Calculated properties

1. intermetallic TaAlCo3Cu (#160): DFT (r2SCAN) density ρ 9.885 g/cm³, mean nearest-neighbour distance 2.488 Å, length of lattice vector a 4.713 Å, cell parameter along the c axis 11.75 Å, mean Co–neighbor distance (6 nearest neighbors) 2.366 Å, mean Cu–neighbor distance (6 nearest neighbors) 2.384 Å
2. AlSnS2 (I4/mcm), (100) surface, 15.6 Å film: optB86b-vdW (remark: doubtful) E_vac − EF 4.50 eV
3. NbVC (niobium vanadium carbide) (#62), (100) facet, film thickness 15.7 Å: DFT (PBEsol) E_vac − EF 3.42 eV
4. ZrVO4 (zirconium vanadium oxide) (#12): DFT (PBEsol) arithmetic mean of the Voigt and Reuss shear moduli 47.73 GPa, Young's modulus (Voigt–Reuss–Hill average) 129.1 GPa, maximum local spin moment 0.749 Bohr magnetons, Hill-averaged Poisson ratio 0.353
5. hexagonal zirconium monoxide, Ga atom occupying a Zr lattice site (6-fold site), 1/18 substitution: DFT (r2SCAN) length of lattice vector a 5.291 Å, cell parameter along the c axis 3.210 Å, doped-site bond distance d_avg, averaged over the 6 nearest neighbours 2.436 Å, ΔV/V (per-atom volumes) 0.786 %
6. Pt2GaSi (P21/m), (001) surface, 18.7 Å film: MS1 density of states N(E) averaged over approximately EF ± 0.2 eV 0.302 states/eV per atom
7. intermetallic RuGa (#123), neutral missing Ga atom, biaxial ε∥ = -1.5% on (001), 32 atoms/cell: SOGGA11 density of states N(E) averaged over approximately EF ± 0.4 eV 0.936 states/eV per atom
8. InGa5AlSb7 (indium gallium aluminum antimonide) (#1), intermediate pair: DFT (PBEsol) defect–defect interaction energy (negative if attractive) -0.043 eV